DFT results

Formula & Symmetry & Method & Result \\
\hline
Pr3Pt8Ga3 & C2/m & linear response in r2SCAN & λ$_{ep}$ (r2SCAN) 0.38 \\
Bi$_{2}$Pd$_{3}$S$_{2}$ & C2/m & r2SCAN+rVV10 & plasma frequency along the a axis 4.06 eV; plasma frequency for light polarized along b 3.65 eV; c-axis plasma frequency 3.71 eV; ħω_p (largest principal component) 4.09 eV \\